Computed values

HISS+SOC run on Be4CdTe5 (space group I-4m2), (100) surface, 4.1 Å film finished: conduction band minimum below the vacuum level = 2.62 eV
EAM (force field) run on Ag4Cu (space group P4/mmm), (110) surface, 8.0 Å film finished: γ_surf = 0.97 J/m^2
DFT-PBEsol run on CoPTe (space group P213) finished: electron effective mass = 1.63 m0
BEEF-vdW run on ScPd5Si (space group P4/mmm), In_Si, 1 in 4 (remark: doubtful: it includes the strain energy of another functional's geometry) finished: ΔE_sub = 1.84 eV
DFT-PBEsol run on Ti6Pb2O (space group P-3m1), Ge substituting for Pb, 1 in 6 finished: ΔE_sub = -1.10 eV
DFT-PBEsol run on ScPtGa (space group Pnma), Ta_Sc, 1 in 8 finished: ΔE_sub = 1.85 eV
DFT-r2SCAN run on Zr4CuGa (space group I422) finished: V/N = 19.6 Å^3/atom
DFT-r2SCAN run on Na2ZnGeO4 (space group Pc), neutral O_i, 32-atom cell finished: theoretical largest gap near EF = 2.807 eV, theoretical HOMO-LUMO gap = 2.807 eV
DFT-PBEsol run on MgCdTe2 (space group Pmc21), (110) surface, 15.8 Å film finished: theoretical energy gap = 1.72 eV
DFT-HSE06 run on Nb3Rh7 (space group C2/m), (100)-oriented surface, 20.6 Å film (remark: doubtful: it includes the strain energy of another functional's geometry) finished: γ_surf = 2.51 J/m^2
DFT-r2SCAN run on SrTeH6 (space group C2/m) finished: V/N = 20.8 Å^3/atom
DFT-PBEsol run on TiRuIrSn (space group I-4m2), neutral Ru-on-Ti antisite, 32-atom cell, from the pure elements finished: formation energy = 2.66 eV
DFT-HSE06 run on Ba2TiSnO6 (space group Fm-3m), N_O, 1 in 24 (remark: doubtful: the run may have ended in a false, metastable or unconverged electronic or spin state) finished: theoretical largest gap near EF = 2.839 eV, theoretical HOMO-LUMO gap = 0.000 eV
AM05 run on Mg6Ag2Ga (space group P-3m1), neutral Ga_Ag, 36-atom cell, from the pure elements (remark: doubtful: it includes the strain energy of another functional's geometry) finished: formation energy = 0.26 eV
DFT-HSE06 run on ordered In0.25Ga0.75Se0.75S0.25, Zn_Ga (next to 1 In, 1 S and 2 Se) in a sheet, 1 in 12 (remark: doubtful) finished: ionization potential = 6.13 eV
DFT-PBEsol run on Co2Pt, slab model of the (001) surface, about 11 Å thick, with Ni for the outermost Co finished: total magnetic moment per atom = 1.15 Bohr magnetons per atom
r2SCAN+SOC run on MoP (space group P3m1), Mg_Mo, 1 in 18 (remark: doubtful: it includes the strain energy of another functional's geometry) finished: ΔE_sub = 1.59 eV
DFT (LDA) run on PtAg5 (space group P-62m), (10-10)-oriented surface, 12.8 Å film finished: electron work function = 4.56 eV
r2SCAN+rVV10 run on Sc3Ni8In (space group P3m1), neutral Vac_Sc (next to 12 Ni and 4 Sc), 36-atom cell finished: N(E) within ~0.4 eV of EF = 0.887 states/eV per atom
DFT-r2SCAN run on Mg2Ir3Zn6, slab model of the (100) surface, about 9 Å thick (on the ordered crystal's own axes), with Ca for the outermost Mg finished: N(E) within ~0.2 eV of EF = 0.509 states/eV per atom
r2SCAN+SOC run on VMo4 (space group R-3m), (0001)-oriented surface, 17.9 Å film finished: electron work function = 3.91 eV
PET-OMat-S (machine-learned potential) run on CrFe2Rh (space group I4/mmm) finished: enthalpy of formation = -0.01 eV atom⁻¹
DFT-PBEsol run on FeCo2NiB4 (space group Pm), Cr_Fe, 1 in 4 finished: ΔE_sub = 0.47 eV
DFT-r2SCAN run on Pd7Au (space group Fm-3m), Co_Pd (next to 2 Au and 10 Pd), 14.3% Co (remark: doubtful) finished: N(E) within ~0.4 eV of EF = 0.908 states/eV per atom, spin polarization around the Fermi energy = -35.61 %, total magnetic moment per cell = 4.207 Bohr magnetons
PBEsol+DMFT run on La3MnAlS7 (space group P63), Lu substituting for La, 1 in 6 (remark: not the ground state) finished: max. long-lived d moment (PM state) = 4.698 Bohr magnetons, instantaneous d-shell moment (maximum over sites) = 4.731 Bohr magnetons
vdW-DF-cx run on Sc3N2 (space group R-3m) finished: N(E) within ~0.4 eV of EF = 0.593 states/eV per atom
DFT-r2SCAN run on MgTiF6 (space group Fm-3m), In_Mg, 1 in 4 finished: total magnetic moment per cell = 1 Bohr magnetons, max. atomic spin moment ms = 0.263 Bohr magnetons
DFT-r2SCAN run on K2PdNiH6 (space group P-3m1) finished: V/N = 13.6 Å^3/atom
DFT-PBEsol run on MgInSnBi, slab model of the (110) surface, about 7 Å thick (on the ordered crystal's own axes), with Tl for the outermost In finished: average nearest-neighbor distance ⟨dNN⟩ = 3.134 Å, separation of the outermost nuclei along the surface normal = 5.136 Å, distance from a substituted site to the nearest host atom in the film = 3.350 Å
DFT-PBEsol run on Ti5C4O (space group Immm) finished: N(E) within ~0.2 eV of EF = 0.265 states/eV per atom, G_Hill = 189.5 GPa, polycrystalline Young's modulus (Hill) = 457.2 GPa, VRH Poisson's ratio = 0.206, polycrystalline longitudinal sound velocity = 9.997 km/s, transverse sound velocity vt of the polycrystalline aggregate = 6.082 km/s
DFT-r2SCAN run on Ta2Se (space group P4/nmm), Au_Ta (14-fold site), 1 in 16 (remark: doubtful: it includes the strain energy of another functional's geometry) finished: ΔE_sub = 1.25 eV
DFT-r2SCAN run on MgZn5S5Te (space group P3m1), As_S (site 5 of 5), 1 in 15 (remark: doubtful) finished: total magnetic moment per cell = 0.500 Bohr magnetons, max. atomic spin moment ms = 0.064 Bohr magnetons